crystal	space group	functional	result
LaNiAs$_{2}$	I$\bar{4}$m2	r2SCAN	states at the Fermi level per eV per atom of its element (La 5d) 0.37; states at the Fermi level per eV per atom of its element (La 4f) 0.082; states at the Fermi level per eV per atom of its element (Ni 3d) 0.46; states at the Fermi level per eV per atom of its element (As 4s) 0.015; states at the Fermi level per eV per atom of its element (As 4p) 0.31
orthorhombic copper cadmium germanium sulfide	-	r2SCAN	elastic constant (C11) 120 GPa; elastic constant (C12) 59.6 GPa; elastic constant (C13) 49.4 GPa; elastic constant (C22) 112 GPa; elastic constant (C23) 46.5 GPa; elastic constant (C33) 144 GPa